Compound & Space group & Case & Theory & Remark & Result & lab value \\
\hline
Mg-Al compound MgAl$_{2}$ & I4/mmm & neutral Al$_{\mathrm{Mg}}$ center, supercell size: 27 atoms & revTPSS & - & average DOS within approximately ±0.4 eV of the Fermi level 0.401 states/eV per atom & - \\
Li-Sc compound LiSc & P4/nmm & (100) surface, 8.0 Å slab & BLYP & doubtful: it includes the strain energy of another functional's geometry & surface energy σ 0.77 J m⁻² & - \\
SnGeSb$_{2}$Te$_{2}$Se$_{3}$ & Cm & - & MACE-MPA-0 (machine-learned potential) & - & ΔH$_{f}$ -0.20 eV per atom & - \\
La-Hg compound LaHg & P4/mmm & Cd$_{\mathrm{Hg}}$ center, doped with 25% cadmium and biaxially strained by +3% in the (001) plane & r2SCAN & - & average DOS within approximately ±0.4 eV of the Fermi level 1.094 states/eV per atom & - \\
AgInTe$_{2}$ (silver indium telluride) & I-42d & (110) surface, 9.3 Å slab & HSE06@PBE & - & computed energy band gap 1.65 eV & bulk AgInTe2 (I-42d): band gap = 1.0 eV \\
1T'-MoTe$_{2}$ & - & - & LDA & - & average DOS within approximately ±0.4 eV of the Fermi level 0.355 states/eV per atom & - \\
Ru-Cu compound Ru$_{3}$Cu & P-6m2 & (11-20) surface, 4.1 Å slab & PBE & - & average DOS within approximately ±0.2 eV of the Fermi level 1.525 states/eV per atom & - \\
GeBiSbTe4 & R3m & - & rev-vdW-DF2 & - & cell parameter a 4.320 Å; c-axis length 41.36 Å; density ρ 6.809 g/cm^3; average nearest-neighbor distance 3.023 Å; average layer-to-layer distance 13.79 Å & - \\